Calculated properties

At the SevenNet-0 (machine-learned potential) level, rhombohedral SrAl<sub>2</sub>SnO<sub>6</sub> in #155 (external pressure of 7.5 GPa) shows a volume per atom of 10 Å^3/atom.